DFT results

When C40 NbSi2 (P6422) is calculated with PBE, the average DOS within approximately ±0.2 eV of the Fermi level is 0.390 states/eV per atom.

We ran RPBE on B2 RuSi (remark: doubtful) and found that its average DOS within approximately ±0.2 eV of the Fermi level is 0.127 states/eV per atom.

When the (0001) surface of TaW3 (R-3m) (3.7 Å film) is calculated with PBE, the average DOS within approximately ±0.2 eV of the Fermi level is 1.205 states/eV per atom.

When VSe2 (P-3m1) is calculated with rev-vdW-DF2, the average DOS within approximately ±0.2 eV of the Fermi level is 0.800 states/eV per atom and the average Fermi velocity is 2.977 10⁵ m/s.

When a (001) thin film of In2Sn (film thickness ca. 7 Å, Miller indices {110} in the underlying tetragonal lattice, Cd substitution at the outermost In positions) is calculated with PBEsol, the average DOS within approximately ±0.2 eV of the Fermi level is 0.532 states/eV per atom.

When a (100) film of HfTiGeSi3 (about 9 Å thick (on the ordered crystal's own axes)) is calculated with r²SCAN, the average DOS within approximately ±0.2 eV of the Fermi level is 0.398 states/eV per atom.

We ran PBEsol on the Al4CoRu (11-20) surface (R-3m) (8.1 Å thick film) and found that its average DOS within approximately ±0.2 eV of the Fermi level is 0.621 states/eV per atom.

When the CoFe2Ni (110) surface (P4/mmm) (8.2 Å thick film) is calculated with PBE, the average DOS within approximately ±0.2 eV of the Fermi level is 0.753 states/eV per atom, the spin polarisation of the electronic states near the Fermi level is -66.17 % and the highest spin moment of any atom is 2.954 μB.